First-principles data

Formula  Space group  System  Functional  Remark  Result
pyrite-type nickel disulphide  -  -  r2SCAN  -  net spin moment 0.0 μB/atom
pyrite-type ruthenium(IV) sulfide  -  temperature: 600, bands: hse06, doping: 21  Boltzmann transport with scattering in proportion to the density of states (r2SCAN's bands fitted to HSE06's, with spin-orbit coupling)  -  S (p-type, 10²¹ cm⁻³, 600 K, 1/τ ∝ DOS) 234 μV/K
As<sub>2</sub>Hg  P-3m1  -  HSE06+D3  -  calculated density 8.05 g/cm³; decomposition energy (negative if stable) 85 meV per atom
PdSe<sub>6</sub>V<sub>2</sub>  C2/m  (40-1) facet  r2SCAN+rVV10  -  surface energy σ 0.3 J/m²
PbPo<sub>3</sub>Sn<sub>2</sub>  I4/mmm  -  HSE06  -  computed energy band gap 0.0 eV
BeLa<sub>2</sub>O<sub>4</sub>  P2<sub>1</sub>/c  (10-1) facet  r2SCAN  -  surface energy σ 0.9 J/m²
CePtSn  F-43m  -  r2SCAN  -  formation enthalpy -1.0 eV/atom
AuCa<sub>2</sub>P  Fm-3m  (111) facet  r2SCAN  may be polar  surface energy σ 0.8 J/m²
Lu2Mn2O7  Fd-3m  temperature: 300  HSE06  without scattering by spins  highest principal lattice thermal conductivity at room temperature from the Peierls–Boltzmann equation with the HSE06 hybrid functional 3.69 W/(m·K); κ<sub>L</sub>,avg (300 K, isotopically pure, BTE, HSE06) 3.69 W/(m·K); lattice contribution to the a-axis thermal conductivity at room temperature (HSE06 + BTE) 3.69 W/(m·K); κ<sub>L</sub> along b at room temperature (BTE, HSE06) 3.69 W/(m·K); lattice thermal cond. κ<sub>latt</sub> ∥ c (T = 300 K, HSE06, Boltzmann eq.) 3.69 W/(m·K)
Ag<sub>2</sub>MgS<sub>4</sub>Sn  I-4  -  HSE06  -  computed minimum direct energy gap 1.93 eV
PoRuSe  Pca2<sub>1</sub>  -  optB86b-vdW  -  calculated density 10.15 g/cm³; decomposition energy (negative if stable) 60 meV per atom
As<sub>3</sub>Sb<sub>4</sub>Sn  R3m  -  r2SCAN  -  root mean square Fermi velocity 6.59 10⁵ m/s